Compound & Space group & Functional & Result \\
\hline
monoclinic TlCsGeOS$_{2}$ & C2/m, No. 12 & r2SCAN+rVV10 & electron effective mass m$_{n}$* (density of states) 1.5 mₑ; effective density of states in the conduction band at 300 K 4.8e+19 cm⁻³; E$_{CB2}$ − E$_{CB1}$ 0.42 eV; hole mass 1.1 mₑ; m$_{h}$* (DOS) 2.8 mₑ; effective density of states in the valence band at 300 K 1.2e+20 cm⁻³ \\
LaPd2F8 & C2/m & r2SCAN & electron effective mass m$_{n}$* (density of states) 20 mₑ; effective density of states in the conduction band at 300 K 2.2e+21 cm⁻³; energy difference from the first conduction band to the next with the same spin 0.45 eV; hole mass 17 mₑ; m$_{h}$* (DOS) 18 mₑ; effective density of states in the valence band at 300 K 1.9e+21 cm⁻³ \\
trigonal CrNiRbCl$_{6}$ & P312, No. 149 & r2SCAN+U+rVV10 & electron effective mass m$_{n}$* (density of states) 12 mₑ; effective density of states in the conduction band at 300 K 1.1e+21 cm⁻³; energy difference from the first conduction band to the next with the same spin 0.00 eV; energy separation to the opposite-spin conduction band minimum 1.20 eV; hole mass 13 mₑ; m$_{h}$* (DOS) 12 mₑ \\
rhombohedral CsGeBr$_{3}$ & R3m, No. 160 & r2SCAN+rVV10 & electron effective mass m$_{n}$* (density of states) 0.30 mₑ; effective density of states in the conduction band at 300 K 4.2e+18 cm⁻³; E$_{CB2}$ − E$_{CB1}$ 0.08 eV; hole mass 0.15 mₑ; m$_{h}$* (DOS) 0.14 mₑ; effective density of states in the valence band at 300 K 1.3e+18 cm⁻³ \\
LiTlO & R-3m & r2SCAN+rVV10 & electron effective mass m$_{n}$* (density of states) 3.4 mₑ; effective density of states in the conduction band at 300 K 1.6e+20 cm⁻³; E$_{CB2}$ − E$_{CB1}$ 0.16 eV; hole mass 1.1 mₑ; m$_{h}$* (DOS) 5.0 mₑ; effective density of states in the valence band at 300 K 2.8e+20 cm⁻³ \\
trigonal CrCaKF$_{6}$ & P$\bar{3}$1c, No. 163 & r2SCAN+U & electron effective mass m$_{n}$* (density of states) 22 mₑ; effective density of states in the conduction band at 300 K 2.6e+21 cm⁻³; energy difference from the first conduction band to the next with the same spin 0.00 eV; energy separation to the opposite-spin conduction band minimum 0.83 eV; m$_{h}$* (DOS) 38 mₑ; effective density of states in the valence band at 300 K 5.9e+21 cm⁻³ \\
monoclinic BiAg$_{2}$YS$_{4}$ & P2/m, No. 10 & r2SCAN & electron effective mass m$_{n}$* (density of states) 0.30 mₑ; effective density of states in the conduction band at 300 K 4.2e+18 cm⁻³; E$_{CB2}$ − E$_{CB1}$ 0.99 eV; hole mass 0.29 mₑ; m$_{h}$* (DOS) 0.40 mₑ; effective density of states in the valence band at 300 K 6.3e+18 cm⁻³ \\
K2PdH4 & I4/mmm & r2SCAN & electron effective mass m$_{n}$* (density of states) 1.0 mₑ; effective density of states in the conduction band at 300 K 2.5e+19 cm⁻³; E$_{CB2}$ − E$_{CB1}$ 1.21 eV; hole mass 8.9 mₑ; m$_{h}$* (DOS) 16 mₑ; effective density of states in the valence band at 300 K 1.6e+21 cm⁻³ \\
CsLiReBr6 & P-31c & r2SCAN+rVV10 & electron effective mass m$_{n}$* (density of states) 10 mₑ; effective density of states in the conduction band at 300 K 8.3e+20 cm⁻³; energy difference from the first conduction band to the next with the same spin 0.00 eV; hole mass 8.0 mₑ; m$_{h}$* (DOS) 6.3 mₑ; effective density of states in the valence band at 300 K 4e+20 cm⁻³ \\
triclinic C$_{22}$H$_{16}$N$_{2}$O$_{8}$ & P$\bar{1}$, No. 2 & r2SCAN+rVV10 & electron effective mass m$_{n}$* (density of states) 5.6 mₑ; effective density of states in the conduction band at 300 K 3.3e+20 cm⁻³; E$_{CB2}$ − E$_{CB1}$ 0.91 eV; hole mass 20 mₑ; m$_{h}$* (DOS) 15 mₑ; effective density of states in the valence band at 300 K 1.4e+21 cm⁻³ \\
Li3SrCuN2 & I41md & r2SCAN & electron effective mass m$_{n}$* (density of states) 1.3 mₑ; effective density of states in the conduction band at 300 K 3.5e+19 cm⁻³; E$_{CB2}$ − E$_{CB1}$ 0.00 eV; hole mass 1.7 mₑ; m$_{h}$* (DOS) 4.8 mₑ; effective density of states in the valence band at 300 K 2.6e+20 cm⁻³ \\
rhombohedral IrEuSr$_{3}$O$_{6}$ & R$\bar{3}$c, No. 167 & r2SCAN & electron effective mass m$_{n}$* (density of states) 20 mₑ; effective density of states in the conduction band at 300 K 2.2e+21 cm⁻³; energy difference from the first conduction band to the next with the same spin 2.39 eV; hole mass 3.7 mₑ; m$_{h}$* (DOS) 7.7 mₑ; effective density of states in the valence band at 300 K 5.3e+20 cm⁻³ \\
orthorhombic AlBa$_{2}$SbSe$_{5}$ & Cmc2$_{1}$, No. 36 & r2SCAN+rVV10 & electron effective mass m$_{n}$* (density of states) 1.8 mₑ; effective density of states in the conduction band at 300 K 6.1e+19 cm⁻³; E$_{CB2}$ − E$_{CB1}$ 0.00 eV; hole mass 0.86 mₑ; m$_{h}$* (DOS) 1.6 mₑ; effective density of states in the valence band at 300 K 4.9e+19 cm⁻³ \\
monoclinic GaCs$_{3}$S$_{3}$ & C2/m, No. 12 & r2SCAN+rVV10 & electron effective mass m$_{n}$* (density of states) 0.37 mₑ; effective density of states in the conduction band at 300 K 5.6e+18 cm⁻³; E$_{CB2}$ − E$_{CB1}$ 0.49 eV; hole mass 7.5 mₑ; m$_{h}$* (DOS) 5.9 mₑ; effective density of states in the valence band at 300 K 3.6e+20 cm⁻³ \\
RbZrCl5 & C2/c & r2SCAN+rVV10 & electron effective mass m$_{n}$* (density of states) 3.5 mₑ; effective density of states in the conduction band at 300 K 1.7e+20 cm⁻³; E$_{CB2}$ − E$_{CB1}$ 0.02 eV; hole mass 6.3 mₑ; m$_{h}$* (DOS) 11 mₑ; effective density of states in the valence band at 300 K 8.7e+20 cm⁻³ \\
trigonal Ru$_{2}$MgBa$_{3}$O$_{9}$ & P$\bar{3}$m1, No. 164 & r2SCAN & electron effective mass m$_{n}$* (density of states) 5.3 mₑ; effective density of states in the conduction band at 300 K 3.1e+20 cm⁻³; energy difference from the first conduction band to the next with the same spin 0.17 eV; hole mass 3.0 mₑ; m$_{h}$* (DOS) 10 mₑ; effective density of states in the valence band at 300 K 8.5e+20 cm⁻³ \\
RbGaBiH & P3m1 & r2SCAN+rVV10 & electron effective mass m$_{n}$* (density of states) 0.037 mₑ; effective density of states in the conduction band at 300 K 1.8e+17 cm⁻³; E$_{CB2}$ − E$_{CB1}$ 3.07 eV; hole mass 0.36 mₑ; m$_{h}$* (DOS) 1.0 mₑ; effective density of states in the valence band at 300 K 2.6e+19 cm⁻³ \\
triclinic K$_{2}$MgMo$_{2}$O$_{8}$·2H$_{2}$O & P$\bar{1}$, No. 2 & r2SCAN & electron effective mass m$_{n}$* (density of states) 3.9 mₑ; effective density of states in the conduction band at 300 K 2e+20 cm⁻³; E$_{CB2}$ − E$_{CB1}$ 0.07 eV; hole mass 9.5 mₑ; m$_{h}$* (DOS) 12 mₑ; effective density of states in the valence band at 300 K 1.1e+21 cm⁻³ \\
tetragonal Zn$_{2}$CdMgO$_{4}$ & I$\bar{4}$2m, No. 121 & r2SCAN & electron effective mass m$_{n}$* (density of states) 0.23 mₑ; effective density of states in the conduction band at 300 K 2.8e+18 cm⁻³; E$_{CB2}$ − E$_{CB1}$ 4.32 eV; hole mass 1.8 mₑ; m$_{h}$* (DOS) 2.0 mₑ; effective density of states in the valence band at 300 K 7.2e+19 cm⁻³ \\
tetragonal Cu$_{2}$DyTbO$_{2}$Se$_{2}$ & P4mm, No. 99 & r2SCAN & electron effective mass m$_{n}$* (density of states) 0.27 mₑ; effective density of states in the conduction band at 300 K 3.6e+18 cm⁻³; E$_{CB2}$ − E$_{CB1}$ 0.55 eV; hole mass 0.84 mₑ; m$_{h}$* (DOS) 2.4 mₑ; effective density of states in the valence band at 300 K 9.6e+19 cm⁻³ \\
monoclinic C$_{12}$H$_{19}$N$_{3}$O$_{5}$ & C2, No. 5 & r2SCAN+rVV10 & electron effective mass m$_{n}$* (density of states) 14 mₑ; effective density of states in the conduction band at 300 K 1.3e+21 cm⁻³; E$_{CB2}$ − E$_{CB1}$ 0.16 eV; hole mass 12 mₑ; m$_{h}$* (DOS) 8.3 mₑ; effective density of states in the valence band at 300 K 6e+20 cm⁻³ \\
monoclinic MnNa$_{2}$I$_{2}$Cl$_{2}$ & C2/m, No. 12 & r2SCAN+U+rVV10 & electron effective mass m$_{n}$* (density of states) 5.4 mₑ; effective density of states in the conduction band at 300 K 3.1e+20 cm⁻³; energy difference from the first conduction band to the next with the same spin 0.16 eV; hole mass 1.3 mₑ; m$_{h}$* (DOS) 3.3 mₑ; effective density of states in the valence band at 300 K 1.5e+20 cm⁻³ \\
orthorhombic La$_{4}$N$_{2}$Se$_{3}$ & Pnma, No. 62 & r2SCAN+rVV10 & electron effective mass m$_{n}$* (density of states) 1.6 mₑ; effective density of states in the conduction band at 300 K 4.9e+19 cm⁻³; E$_{CB2}$ − E$_{CB1}$ 0.00 eV; hole mass 0.84 mₑ; m$_{h}$* (DOS) 1.7 mₑ; effective density of states in the valence band at 300 K 5.4e+19 cm⁻³ \\
CsBe2SbCl8 & R-3 & r2SCAN+rVV10 & electron effective mass m$_{n}$* (density of states) 7.8 mₑ; effective density of states in the conduction band at 300 K 5.5e+20 cm⁻³; E$_{CB2}$ − E$_{CB1}$ 0.00 eV; hole mass 3.1 mₑ; m$_{h}$* (DOS) 8.1 mₑ; effective density of states in the valence band at 300 K 5.8e+20 cm⁻³ \\
orthorhombic U$_{2}$TlO$_{6}$ & Imma, No. 74 & r2SCAN+U & electron effective mass m$_{n}$* (density of states) 15 mₑ; effective density of states in the conduction band at 300 K 1.4e+21 cm⁻³; energy difference from the first conduction band to the next with the same spin 0.00 eV; m$_{h}$* (DOS) 28 mₑ; effective density of states in the valence band at 300 K 3.7e+21 cm⁻³; ΔE to next VB (same spin) 0.99 eV \\
trigonal NaCsPH & P3m1, No. 156 & r2SCAN+rVV10 & electron effective mass m$_{n}$* (density of states) 0.37 mₑ; effective density of states in the conduction band at 300 K 5.7e+18 cm⁻³; E$_{CB2}$ − E$_{CB1}$ 1.10 eV; hole mass 2.2 mₑ; m$_{h}$* (DOS) 4.6 mₑ; effective density of states in the valence band at 300 K 2.5e+20 cm⁻³ \\
trigonal RhCdTeO$_{6}$ & P$\bar{3}$1c, No. 163 & r2SCAN & electron effective mass m$_{n}$* (density of states) 6.9 mₑ; effective density of states in the conduction band at 300 K 4.5e+20 cm⁻³; energy difference from the first conduction band to the next with the same spin 0.00 eV; energy separation to the opposite-spin conduction band minimum 1.79 eV; hole mass 3.6 mₑ; m$_{h}$* (DOS) 5.8 mₑ \\
YCuSnS3 & Cmcm & r2SCAN & electron effective mass m$_{n}$* (density of states) 2.7 mₑ; effective density of states in the conduction band at 300 K 1.1e+20 cm⁻³; E$_{CB2}$ − E$_{CB1}$ 0.19 eV; hole mass 0.97 mₑ; m$_{h}$* (DOS) 0.97 mₑ; effective density of states in the valence band at 300 K 2.4e+19 cm⁻³ \\
RbNaGeF6 & P312 & r2SCAN & electron effective mass m$_{n}$* (density of states) 0.64 mₑ; effective density of states in the conduction band at 300 K 1.3e+19 cm⁻³; E$_{CB2}$ − E$_{CB1}$ 3.20 eV; m$_{h}$* (DOS) 45 mₑ; effective density of states in the valence band at 300 K 7.7e+21 cm⁻³; energy separation between the two highest valence bands 0.00 eV \\
orthorhombic CaNaAs & Pnma, No. 62 & r2SCAN & electron effective mass m$_{n}$* (density of states) 0.24 mₑ; effective density of states in the conduction band at 300 K 2.9e+18 cm⁻³; E$_{CB2}$ − E$_{CB1}$ 0.17 eV; hole mass 0.80 mₑ; m$_{h}$* (DOS) 1.3 mₑ; effective density of states in the valence band at 300 K 3.9e+19 cm⁻³ \\
orthorhombic Tb$_{2}$SrS$_{4}$ & Pnma, No. 62 & r2SCAN & electron effective mass m$_{n}$* (density of states) 0.61 mₑ; effective density of states in the conduction band at 300 K 1.2e+19 cm⁻³; E$_{CB2}$ − E$_{CB1}$ 0.26 eV; hole mass 0.99 mₑ; m$_{h}$* (DOS) 1.4 mₑ; effective density of states in the valence band at 300 K 4.2e+19 cm⁻³ \\
triclinic C$_{16}$H$_{12}$CdN$_{10}$O$_{6}$ & P$\bar{1}$, No. 2 & r2SCAN+rVV10 & electron effective mass m$_{n}$* (density of states) 6.7 mₑ; effective density of states in the conduction band at 300 K 4.4e+20 cm⁻³; E$_{CB2}$ − E$_{CB1}$ 0.04 eV; hole mass 11 mₑ; m$_{h}$* (DOS) 8.1 mₑ; effective density of states in the valence band at 300 K 5.8e+20 cm⁻³ \\